DFT results

According to r2SCAN, CaGa$_{4}$Rh (space group Pmma) has a Bader volume averaged over Ca sites of 13.8 Å^3, a Bader volume averaged over Rh sites of 20.1 Å^3 and a Bader volume averaged over Ga sites of 18.6 Å^3.